First-principles data

Formula, Symmetry, Case, Functional, Remark, Principal ²⁹Si hyperfine value (smallest in size) [MHz], Principal ²⁹Si hyperfine value (middle in size) [MHz], Principal ²⁹Si hyperfine value (largest in size) [MHz]
beta-N4Si3, P6_3/m, "Bi_Si, charge 0, spin 1/2, about Cs symmetry, nucleus: Si with 4 N at 1.69 to 1.76 Å, 1.69 Å from the atom with the most spin, mean of 2 alike", hybrid DFT (HSE06), this charge is never the stable one; the isotropic part lacks core polarization, 7.17, 9.67, 10.3
zinc-blende GeSi, F-43m, "Sn_Ge-Va_Si complex, an ordered alloy, charge -1, spin 1/2, about Cs symmetry, nucleus: Si with 3 Ge at 2.39 to 2.45 Å and 1 Sn at 2.73 Å, 4.25 Å from the atom with the most spin", hybrid DFT (HSE06), "sensitive to the k-mesh; rough, as it's sensitive to the k-mesh; the isotropic part lacks core polarization", 39.7, 40.0, 50.6
diamond cubic Si, -, "Au_Si-Sb_Si complex, charge -1, spin 1/2, about Cs symmetry, nucleus: Si with 4 Si at 2.36 to 2.37 Å, 5.89 Å from the atom with the most spin, mean of 2 alike", hybrid DFT (HSE06), the isotropic part lacks core polarization, -27.9, -28.8, -41.1
α-quartz O2Si, P3_221, "Mg_Si-S_O complex, charge -1, spin 1/2, about C1 symmetry, nucleus: Si with 3 O at 1.61 Å and 1 S at 2.08 Å, 2.08 Å from the atom with the most spin", hybrid DFT (HSE06), the isotropic part lacks core polarization, 23.1, 26.8, 27.7